Calculated properties

Calculations on InHg2CuTe4 (No. 8) with MACE-MPA-0 (machine-learned potential) yield a lowest optical phonon at the zone centre (negative if imaginary) of 23.17 cm⁻¹.

Calculations on Ni2ScYMg (No. 119) (keeping the MgYScPt2 lattice) with SevenNet-0 (machine-learned potential) yield a lowest optical phonon at the zone centre (negative if imaginary) of 23.40 cm⁻¹.

Calculations on TiPd2Zn (I4/mmm) with DFT (PBEsol) yield a lowest optical phonon at the zone centre (negative if imaginary) of 127.8 cm⁻¹.

With rVV10, we obtain for PtSnTiSe6 (No. 149) (under 3 GPa) a lowest optical phonon at the zone centre (negative if imaginary) of -52.76 cm⁻¹.

Calculations on PbBi2O4 (R-3m) with r2SCAN+rVV10 yield a lowest optical phonon at the zone centre (negative if imaginary) of 36.10 cm⁻¹.

With vdW-DF3-opt1, we obtain for Se (No. 63) a lowest optical phonon at the zone centre (negative if imaginary) of 30.27 cm⁻¹.

Calculations on InGaSb2 (P-4m2) (+1.8% shear strain between [110] and [001]) with DFT (PBEsol) yield a lowest optical phonon at the zone centre (negative if imaginary) of 34.27 cm⁻¹.

Calculations on Nb3Ru4Cu (I4/mmm) (-1.2% biaxial strain in the (001) plane) with r2SCAN meta-GGA yield a lowest optical phonon at the zone centre (negative if imaginary) of 101.8 cm⁻¹.

Calculations on AlAgS2 (No. 156) with DFT (PBEsol) yield a lowest optical phonon at the zone centre (negative if imaginary) of 48.12 cm⁻¹, a mean electronic relative permittivity of 8.033 and a long-wavelength refractive index (mean over directions) of 2.834. In the lab, AlAgS2 (chalcopyrite, I-42d) shows a refractive index of 2.3.

With PET-OMAD-S (machine-learned potential), we obtain for AlY2Si2 (No. 71) ((001)-plane biaxial strain: -0.5%) a lowest optical phonon at the zone centre (negative if imaginary) of 129.7 cm⁻¹.

With MEAM (force field), we obtain for L10 PtFe a lowest optical phonon at the zone centre (negative if imaginary) of 172.7 cm⁻¹.

With HSE06 hybrid DFT, we obtain for Al3NiIr2Ti3 (No. 189) a lowest optical phonon at the zone centre (negative if imaginary) of 106.3 cm⁻¹.

With PET-OMAD-S (machine-learned potential), we obtain for La2Mg2Sb2N (No. 139) a lowest optical phonon at the zone centre (negative if imaginary) of 62.84 cm⁻¹.

Calculations on AgCu2AsTe4 (I-42m) (-1.6% biaxial strain in the (001) plane) with DFT (PBEsol) yield a lowest optical phonon at the zone centre (negative if imaginary) of 38.36 cm⁻¹.

With r2SCAN meta-GGA, we obtain for AuRb2Br (No. 166) a lowest optical phonon at the zone centre (negative if imaginary) of 49.04 cm⁻¹.

With DFT-LDA, we obtain for ScS (P63/mmc) a lowest optical phonon at the zone centre (negative if imaginary) of 218.4 cm⁻¹.

Calculations on CuAg2Co3 (No. 12) (keeping the Co3Ag2Al lattice) with PET-OMat-S (machine-learned potential) yield a lowest optical phonon at the zone centre (negative if imaginary) of 71.42 cm⁻¹.

Calculations on PbOsNbLi (No. 216) with rev-vdW-DF2 yield a lowest optical phonon at the zone centre (negative if imaginary) of 145.9 cm⁻¹.

With r2SCAN meta-GGA, we obtain for Cd3Pd2Mg (No. 191) a lowest optical phonon at the zone centre (negative if imaginary) of -44.58 cm⁻¹.

Calculations on Ga3Co2Nb3 (No. 189) with DFT (PBEsol) yield a lowest optical phonon at the zone centre (negative if imaginary) of 125.9 cm⁻¹.

With MACE-MPA-0 (machine-learned potential), we obtain for BiBa4AsO8 (No. 65) (under uniaxial strain of -0.75% in the [100] direction) a lowest optical phonon at the zone centre (negative if imaginary) of -50.00 cm⁻¹.

Calculations on GaSrAs (No. 156) with PET-OMat-S+D3(BJ) (machine-learned potential) yield a lowest optical phonon at the zone centre (negative if imaginary) of 126.4 cm⁻¹.

With r2SCAN+rVV10, we obtain for SnTiTe4 (No. 156) ((0001)-plane biaxial strain: -1.5%) a lowest optical phonon at the zone centre (negative if imaginary) of 16.05 cm⁻¹.

With DFT (PBEsol), we obtain for RbHS (No. 11) ((010)-plane biaxial strain: -0.75%) a lowest optical phonon at the zone centre (negative if imaginary) of 29.21 cm⁻¹, a mean electronic relative permittivity of 2.929 and a long-wavelength refractive index (mean over directions) of 1.711.